α-gallium mononitride, nearest-neighbor Mg_Ga–Mg_Ga pair, charge -1, spin 1/2, about Cs symmetry, nucleus: Mg with 4 N at 2.00 to 2.14 Å, part of the defect, 2.14 Å from the atom with the most spin by HSE (remark: the isotropic part lacks core polarization) => ²⁵Mg Fermi contact term a_iso 4.92 MHz, b(²⁵Mg) = (A∥ − a)/2 -1.61 MHz
conversion of [Ge(H₂O)₄]²⁺ to dissolved [Ge(C₂O₄)(H₂O)] in water with uptake of one C₂O₄²⁻ and loss of 3 H₂O, ligand, in any protonation state: oxalate by DLPNO-CCSD(T)/CBS//B3LYP-D4 plus ωB97M-V/SMD solvation with no outer waters (remark: the same calculation in ωB97M-V/SMD missed its lab check; the method's mean absolute error on like measurements is 9.5 log units) => log stability constant (log₁₀ K) at 25 °C 31.6